First-principles data

Compound & Case & Theory & Remark & Result \\
\hline
amorphous HfO2 with 6.7 OH per nm² & reaction C5H7O2* + H2O → Hacac + OH* at a full inhibitor layer of acetylacetone (enol) (bound by Hacac + OH* → C5H7O2* + H2O; 3.3 per nm²), 1.19 nm² cell & rev-vdW-DF2//r²SCAN+rVV10 & r2SCAN+rVV10 missed its lab check on layers' densities and losses; one patch of a glass that a learned potential made & reaction energy (from the separated reactants to the separated products) 0.57 eV \\
clean Si(001)-2×1, with its top layer of Ge & reaction Al (second layer) + Ge (top layer) → Al (top layer) + Ge (second layer) (direct exchange between the top two layers; the two bonded atoms swap places directly, with no adatom or vacancy to help), 2.36 nm² cell & HSE06-D3(BJ)//r²SCAN+rVV10 & not checked against measurements; its electronic state is in doubt & reaction energy -0.31 eV \\
the reaction HCOOH* + O* → HCOO* + OH* on Ru(0001) & - & optB88-vdW//rev-vdW-DF2 & not checked against measurements & reaction energy (each species adsorbed separately) -0.36 eV \\
Cl-terminated Si0.5Ge0.5(100)-(2×1) surface with one Cl per dimer atom & etch step (*Ge)2GeCl2 + H(g) → (*Ge)GeHCl2 + *Ge• (H• breaking the Ge-Ge back bond; once the site has reacted with 1 Cl2), at a site where one Ge atom starts bonded to Cl at 2.14, Cl at 2.25, Ge at 2.43, Ge at 2.53 Å, 1.22 nm² cell & r²SCAN+rVV10 & not checked against measurements; includes the strain of a crowded layer; one random arrangement of the alloy & reaction energy (from the separated reactants to the product) -2.24 eV \\
surface step SiH3OH(ads) → SiH2OH(ads) + H(ads) on CsCl-structured RuSi(110) with mixed Ru/Si termination & - & RPBE//rev-vdW-DF2 & not checked against measurements & reaction energy (each species adsorbed separately) 0.04 eV \\
CCHCHCC* → CCHCHC* + C* on Ir(211) & - & rev-vdW-DF2 & not checked against measurements & reaction energy (each species adsorbed separately) -0.04 eV \\
clean In0.5Ga0.5P(110) & reaction Ga(CH3)3(g) → Ga(CH3)2* + CH3* (dissociative adsorption; Ga(CH3)2 goes to the P atom and CH3 to the Ga atom) at two bonded surface atoms (bare Ga and bare P), 1.36 nm² cell & rev-vdW-DF2//r²SCAN+rVV10 & not checked against measurements; one random arrangement of the alloy & reaction energy (from the separated reactants to the product) -1.26 eV \\
reaction Al(hfac)* → Al* + hfac* on Rh(111) & hfac: hexafluoroacetylacetonate & optB88-vdW//rev-vdW-DF2 & this method puts whole depositions too far uphill & reaction energy (each species adsorbed separately) 1.27 eV \\
the reaction Mo(CH2CHCH2)(Cp)* → Mo(Cp)* + CH2CHCH2* on Mo(110) & - & rev-vdW-DF2 & this method puts whole depositions too far uphill & reaction energy (each species adsorbed separately) -0.26 eV \\
hydrogenated a-Si containing 10 atomic percent hydrogen (represented by H12Si108) & reaction Si-Si + NH3 → Si-NH2 + H-Si of one molecule with one Si-Si bond, at one 2.36 Å bond picked as typical, with the attacked Si bonded to 4 Si, and the leaving Si to 4 Si at angles of 88°, 102° and 111° to the bond & r²SCAN on r²SCAN+rVV10 geometries & the same calculation in r2SCAN+rVV10 missed its lab check on reaction energies; a learned potential made the glass; other bonds change too; some cells of the glass have a lower form; the search may have missed a lower form & reaction energy (from the free gas and the empty glass, negative if favourable) 2.44 eV \\
the reaction SiH3SiH* → SiH3* + SiH* on Si-terminated TaSi2(10-12) & - & optB88-vdW//rev-vdW-DF2 & not checked against measurements & reaction energy (each species adsorbed separately) -0.41 eV \\
CH3O* → HCHO* + H* on Co/Si-terminated CoSi2(110) & - & r²SCAN+rVV10//rev-vdW-DF2 & not checked against measurements & reaction energy (each species adsorbed separately) 0.18 eV \\